DFT results

B on Si's site with added H near the interface of SiO2 on Si0.75Ge0.25(001) strained to Si, 3.5 Å into the Si0.75Ge0.25 from interface 1 by r²SCAN (remark: one site in one model; not checked against measurements) => binding energy (positive if bound) relative to interstitial H 8.3 Å into the Si0.75Ge0.25 (Fermi level at the VBM of Si0.75Ge0.25) 0.94 eV, binding energy (positive if bound) relative to interstitial H 8.3 Å into the Si0.75Ge0.25 (Fermi level at mid-gap of Si0.75Ge0.25) 0.86 eV, binding energy (positive if bound) relative to interstitial H 8.3 Å into the Si0.75Ge0.25 (Fermi level at the CBM of Si0.75Ge0.25) 0.30 eV